{"compound": "(101) surface of α-cristobalite SiO₂ with 4.9 Q³ silanols/nm²", "system": "band of the Si-O stretch of OH bonded to Si (the lower in wavenumber of 2 such; 2 modes per cell) at the reacting site after the step O-H* + Mo(NMe2)4 → O-Mo(NMe2)3* + HNMe2, 1.6 nm² cell", "method": "rev-vdW-DF2", "remark": "the product may have lower forms", "avg. bond length (stretching bonds) [Å]": 1.643}